- copper dialuminide in I4/mcm, point defect Pd_Cu: RPBE (remark: not checked against measurements) relative formation energy of Pd (most stable site = 0) under extreme Cu-rich conditions, at which a native defect forms at no energy cost 0.00 eV, relative formation energy of Pd (most stable site = 0) under extreme Al-rich conditions, at which a native defect forms at no energy cost 0.00 eV, relative formation energy of Pd (most stable site = 0) at chemical potentials midway between the two limits 0.00 eV